Calculated properties

La2Rh3NiAs4 (P-4m2), Ge substituting for As (site 3 of 3), 25% Ge | r2SCAN meta-GGA | lattice constant a 4.365 Å | lattice constant c 9.685 Å | mean distance from the doped site to its 5 nearest neighbours 2.500 Å | change in volume per atom 0.372 %
CdZn3S2Se2 (P-4m2), Te substituting for S, 1 in 8 | r2SCAN meta-GGA | lattice constant a 4.014 Å | lattice constant c 11.44 Å | mean distance from the doped site to its 4 nearest neighbours 2.672 Å | change in volume per atom 2.301 %
Li6NCl3 (No. 164) | GGA-PBEsol | lattice constant a 3.601 Å | lattice constant c 12.38 Å
dreyerite (BVO), Al substituting for vanadium (Al_V), 1/6 substitution | r2SCAN meta-GGA | lattice constant a 7.216 Å | lattice constant c 6.482 Å | mean distance from the doped site to its 4 nearest neighbours 1.785 Å | change in volume per atom -2.128 %
AgRuSr2O6 (No. 146), Cs substituting for Sr (CsSr) (6-fold site), 1/8 substitution | GGA-PBEsol | lattice constant a 5.769 Å | lattice constant c 13.89 Å | mean distance from the doped site to its 6 nearest neighbours 2.891 Å | change in volume per atom 1.890 %
BiAt (No. 12), Se substituting for Bi (SeBi) (3-fold site), 1/12 substitution | r2SCAN+D3(BJ) | lattice constant a 14.82 Å | lattice constant b 4.486 Å | lattice constant c 10.69 Å | mean distance from the doped site to its 3 nearest neighbours 2.836 Å | change in volume per atom -1.563 %
Al4CuPt3Ca2 (No. 21), Ni substituting for Al (NiAl) (site 1 of 3), 1/12 substitution | r2SCAN meta-GGA | lattice constant a 6.004 Å | lattice constant b 6.034 Å | lattice constant c 10.13 Å | mean distance from the doped site to its 4 nearest neighbours 2.537 Å | change in volume per atom -1.095 %
CuNi3 (No. 123), Ag substituting for Cu (AgCu), 1/8 substitution | GGA-PBEsol | lattice constant a 2.476 Å | lattice constant c 7.030 Å | mean distance from the doped site to its 12 nearest neighbours 2.553 Å | change in volume per atom 1.674 %
BaLu2O4 (I41/amd), S substituting for O, 1 in 16 | HSE06 hybrid DFT | lattice constant a 6.991 Å | lattice constant c 9.861 Å | mean distance from the doped site to its 4 nearest neighbours 2.714 Å | change in volume per atom 2.324 %
HfPdSi (Pnma), Sc substituting for Hf, 1 in 8 | r2SCAN meta-GGA | lattice constant a 6.574 Å | lattice constant b 3.875 Å | lattice constant c 7.571 Å | mean distance from the doped site to its 15 nearest neighbours 3.046 Å | change in volume per atom 0.311 %
SrSe2 (No. 15), Br substituting for Se (BrSe), 1/16 substitution | r2SCAN meta-GGA | lattice constant a 9.705 Å | lattice constant b 4.747 Å | lattice constant c 8.969 Å | mean distance from the doped site to its nearest neighbour 3.066 Å | change in volume per atom 0.348 %
Ni2Fe2Mn (No. 166), Ga substituting for Fe (GaFe), 1/14 substitution | r2SCAN meta-GGA | lattice constant a 4.107 Å | lattice constant c 12.25 Å | mean distance from the doped site to its 8 nearest neighbours 2.476 Å | change in volume per atom 0.488 %